Calculated properties

According to DFT-HSE06, NiPt2F11 (Ibam) has a calculated band gap E<sub>g</sub> of 0.09 eV. At the DFT-HSE06 level, Co<sub>2</sub>K<sub>2</sub>Na<sub>4</sub>O<sub>5</sub> (P4<sub>2</sub>/mnm) shows a calculated band gap E<sub>g</sub> of 3.19 eV. According to DFT-HSE06, F<sub>2</sub>SbV (C2/m) has a calculated band gap E<sub>g</sub> of 0.00 eV. According to r2SCAN+U+rVV10, BaCl<sub>6</sub>KV (P-31c) has a calculated band gap E<sub>g</sub> of 1.62 eV. According to DFT-HSE06, C<sub>13</sub>H<sub>18</sub>N<sub>2</sub>O (P2<sub>1</sub>) has a calculated band gap E<sub>g</sub> of 4.45 eV. At the DFT-HSE06 level, β-lanthanum disulfide shows a calculated band gap E<sub>g</sub> of 1.30 eV. At the DFT-HSE06 level, Gd<sub>3</sub>O<sub>7</sub>Sb (Cmcm) shows a calculated band gap E<sub>g</sub> of 4.63 eV. At the DFT-r2SCAN level, AlCo<sub>8</sub>Zr<sub>3</sub> (P3m1) shows a calculated band gap E<sub>g</sub> of 0.00 eV. At the DFT-HSE06 level, CsAcSeS (R3m) shows a calculated band gap E<sub>g</sub> of 3.51 eV. At the DFT-r2SCAN level, HfZr2Al2 (P4/mbm) shows a calculated band gap E<sub>g</sub> of 0.00 eV. According to DFT-HSE06, CoPd2Ag (R-3m) has a calculated band gap E<sub>g</sub> of 0.00 eV. According to DFT-HSE06, Na<sub>2</sub>NpPaTe<sub>4</sub> (P2/m) has a calculated band gap E<sub>g</sub> of 0.00 eV. At the DFT-HSE06 level, Na2Cu(OH)4 (Pna21) shows a calculated band gap E<sub>g</sub> of 4.12 eV. According to DFT-HSE06, nitrous anhydride (P2<sub>1</sub>2<sub>1</sub>2<sub>1</sub>) has a calculated band gap E<sub>g</sub> of 2.74 eV. At the DFT-HSE06 level, Br<sub>3</sub>KNaRb (P2<sub>1</sub>/m) shows a calculated band gap E<sub>g</sub> of 5.11 eV. According to DFT-HSE06, CsSbBrF3 (P-1) has a calculated band gap E<sub>g</sub> of 4.89 eV. At the DFT-HSE06 level, Ba3YU2O9 (Cm) shows a calculated band gap E<sub>g</sub> of 2.21 eV. According to DFT-HSE06, Au<sub>4</sub>Pt<sub>3</sub>Sr<sub>2</sub> (Fmmm) has a calculated band gap E<sub>g</sub> of 0.00 eV. At the DFT-HSE06 level, Bi<sub>2</sub>InMgO<sub>6</sub> (R3) shows a calculated band gap E<sub>g</sub> of 0.86 eV. At the DFT-HSE06 level, Cr<sub>4</sub>Ga<sub>2</sub>O<sub>9</sub> (P-3c1) shows a calculated band gap E<sub>g</sub> of 4.34 eV. At the DFT-r2SCAN level, AsGaO<sub>6</sub>Yb<sub>2</sub> (C2/m) shows a calculated band gap E<sub>g</sub> of 0.00 eV. According to DFT-HSE06, MgC2O4·2H2O (Fddd) has a calculated band gap E<sub>g</sub> of 5.62 eV. According to DFT-r2SCAN, Ba<sub>3</sub>O<sub>9</sub>PdSn<sub>2</sub> (P-3m1) has a calculated band gap E<sub>g</sub> of 0.63 eV. According to DFT-HSE06, BiNb<sub>6</sub>S<sub>8</sub> (P-3) has a calculated band gap E<sub>g</sub> of 0.00 eV.